First-principles data

| formula | system | method | remark | activation barrier (from the adsorbed state) [eV] | transition-state energy (relative to the separated reactants) [eV] |
|---|---|---|---|---|---|
| amorphous SiO$_2$ with a methylated surface, used as a model of SiOCH, having 2.8 Si-CH$_3$ and 1.4 OH per square nanometer | reaction HCOOH → O2CH* + H* (by O-H scission, opening one of the surface's Si-O bonds), 1.45 nm² cell | r2SCAN+rVV10 | this method missed its lab check on barriers; one patch of a glass that a learned potential made; the slab may have a lower form | 1.66 | 0.87 |